crystal & system & functional & remark & result \\
\hline
SiOCH, modeled as methylated amorphous SiO$_2$ with 2.8 Si-CH$_3$ and 1.4 OH per nm² & reaction [C7H5O2]* + Ru(tmm)(CO)3 → [C7H5O2]Ru(tmm)(CO)2* + CO (Ru(tmm)(CO)3 = tricarbonyl(trimethylenemethane)ruthenium) at a full inhibitor layer of benzoic acid (bound by PhCOOH + OH* → C7H5O2* + H2O; 0.7 per nm²), 10 Pa gas pressure, 1.45 nm² cell & transition-state theory on ωB97M-V//r2SCAN+rVV10 & not checked against measurements; an unconfirmed saddle; one patch of a glass that a learned potential made; the slab may have a lower form; with estimated vibrations & log10 of the rate constant of the reaction from the adsorbed state in s⁻¹ (250 °C) -4.1 \\
amorphous Si3N4 with 4.3 NH2 and 4.3 NH per nm² & reaction [C6H5S]* + MoO2Cl2 → Cl* + [C6H5S]MoO2Cl at a full inhibitor layer of benzenethiol (bound by PhSH + NH2* → C6H5S* + NH3; 3.4 per nm²), 1.16 nm² cell, gas at 10 Pa & transition-state theory on ωB97M-V//r2SCAN+rVV10 & not checked against measurements; its edge-sharing tetrahedra may be unusually reactive; one patch of a glass that a learned potential made; the slab has a lower form; with estimated vibrations & log10 of the rate constant of the reaction from the adsorbed state in s⁻¹ (400 °C) -1.3 \\